Calculated properties

Compound	Space group	System	Method	Remark	Result
an extra Ru atom in amorphous LaAlO3	-	Fermi level at mid-gap	DD-PBE0 on r²SCAN geometries	not checked against measurements; a learned potential made the glass	energetically favoured charge state 2 e
an extra Ni atom in hydrogenated amorphous silicon nitride (SiN:H) with 20% H	-	Fermi level at mid-gap	DD-PBE0 on r²SCAN geometries	not checked against measurements; the glass is a bond-switching model	energetically favoured charge state 1 e
single Na impurity in porous organosilicate glass (SiCOH) with methyl groups numbering two-thirds of the Si atoms	-	E$_F$ − E$_{VBM}$ = E$_g$/2	r²SCAN+rVV10 on r²SCAN geometries	not checked against measurements; the glass is a bond-switching model	energetically favoured charge state 1 e
Na_i in amorphous Na$_2$Si$_2$O$_5$	-	E$_F$ − E$_{VBM}$ = E$_g$/2	HSE06 on r²SCAN geometries	not checked against measurements; a learned potential made the glass	energetically favoured charge state 1 e
silicon	No. 227	N_i at the 30° Shockley partial, Burgers vector 1/6⟨112⟩, line along ⟨110⟩, glide plane (111), core structure: glide set, with its core atoms paired along the line, one defect per 15.4 Å of line	HSE06 on r²SCAN geometries	not checked against measurements	stable q (core site, E$_F$ − E$_V$ = E$_g$/2) 0.00 e; most stable charge state in the bulk with the Fermi level at mid-gap 0.00 e; charge transition level ε(+1/0) at the dislocation core, relative to the bulk VBM 0.53 eV; charge transition level ε(0/-1) at the dislocation core, relative to the bulk VBM 0.69 eV; bulk defect level (+1/0) above E$_v$ 0.52 eV; bulk defect level (0/-1) above E$_v$ 0.87 eV
gallium(III) nitride	No. 186	Ga-site Ge at a c-type TSD, [0001] Burgers vector, [0001] line, energetically preferred core among those found, defect–defect distance along the line 10.4 Å	HSE06 on r²SCAN geometries	not checked against measurements	stable q (core site, E$_F$ − E$_V$ = E$_g$/2) 1 e; most stable charge state in the bulk with the Fermi level at mid-gap 1 e; charge transition level ε(+1/-1) at the dislocation core, relative to the bulk VBM 2.80 eV
extra zinc atom in fluorosilicate glass (SiOF) with F content of 7%	-	E$_F$ − E$_{VBM}$ = E$_g$/2	DFT-r2SCAN	not checked against measurements; the glass is a bond-switching model; no lower charge was tried	energetically favoured charge state 0.00 e
an extra La atom in amorphous SiOₓ with x = 1.5	-	Fermi level at mid-gap	DD-PBE0 on r²SCAN geometries	not checked against measurements; the glass is a bond-switching model	energetically favoured charge state 1 e
Mo_i in amorphous HfSiO$_4$	-	E$_F$ − E$_{VBM}$ = E$_g$/2	DD-PBE0 on r²SCAN geometries	not checked against measurements; a learned potential made the glass; a higher charge may be more stable	energetically favoured charge state 2 e
an extra Li atom in amorphous GeO2	-	Fermi level at mid-gap	DD-PBE0 on r²SCAN geometries	not checked against measurements; a learned potential made the glass	energetically favoured charge state 1 e
Ru_i in amorphous ZrO$_2$	-	E$_F$ − E$_{VBM}$ = E$_g$/2	PBEsol on r²SCAN geometries	not checked against measurements; a learned potential made the glass	energetically favoured charge state 2 e
an extra Cu atom in amorphous La2Si2O7	-	Fermi level at mid-gap	DD-PBE0 on r²SCAN geometries	not checked against measurements; a learned potential made the glass	energetically favoured charge state 1 e
gallium(III) arsenide	No. 216	Ga-site As in the core of the 30° Ga-core Shockley partial, Burgers vector 1/6⟨112⟩, line along ⟨110⟩, glide plane (111), core structure: glide set, with its core atoms paired along the line, one defect per 16.0 Å of line	HSE06 on r²SCAN geometries	not checked against measurements	stable q (core site, E$_F$ − E$_V$ = E$_g$/2) 2 e; most stable charge state in the bulk with the Fermi level at mid-gap 1 e; bulk defect level (+2/+1) above E$_v$ 0.50 eV; bulk defect level (+1/0) above E$_v$ 0.86 eV
Tl_i in amorphous InGaZnO$_4$	-	E$_F$ − E$_{VBM}$ = E$_g$/2	HSE06 on r²SCAN geometries	not checked against measurements; a learned potential made the glass; the cell was lower at charge +2, which isn't counted	energetically favoured charge state 3 e
Na_i in amorphous In$_2$O$_3$	-	E$_F$ − E$_{VBM}$ = E$_g$/2	PBEsol on r²SCAN geometries	not checked against measurements; a learned potential made the glass	energetically favoured charge state 1 e
SiC	F-43m	N on C's site at the Si core of the Lomer edge dislocation, Burgers vector 1/2⟨110⟩, line along ⟨110⟩, glide plane (001), core structure: 5/7 ring, one defect per 12.3 Å of line	HSE06 on r²SCAN geometries	not checked against measurements; the crystal between the cell's cores is strongly sheared	stable q (core site, E$_F$ − E$_V$ = E$_g$/2) 1 e; most stable charge state in the bulk with the Fermi level at mid-gap 1 e